{"formula": "hexagonal SrPd9As2P3", "sg": "P63/mmc", "case": "compare: mixture", "xc": "LDA", "volume V calculated within the local density approximation (LDA) [A^3/atom]": 16.71, "formation energy in the local density approximation [eV per atom]": -0.604}
{"formula": "orthorhombic Sn2SeS", "sg": "Pmn21", "xc": "r2SCAN+rVV10 with independent particles and HSE06's gap, where absorption reaches 1 per μm", "remark": "by direct transitions alone, 0.45 eV above the indirect gap", "optical absorption edge taken at α = 1 μm⁻¹ [eV]": 1.48}
{"formula": "SiAsCl", "sg": "Pmn21", "xc": "r2SCAN+rVV10", "remark": "without LO-TO splitting", "highest-frequency Γ mode without LO–TO splitting [cm⁻¹]": 578}
{"formula": "La3ThSb2", "sg": "P-4m2", "xc": "r2SCAN", "computed bandgap [eV]": 0.0}